Crystal  Space group  Theory  Remark  In2Sc3N5–In2Sc3P5 mixing energy (C2/m endmembers as reference) [meV atom⁻¹]
In2Sc3P3N2  C2/m  HSE12s  doubtful: it includes the strain energy of another functional's geometry  205.7
In2Sc3P4N  Cm  r²SCAN+D3(BJ)  doubtful: the cell and its end members may not have kept one structure  95.71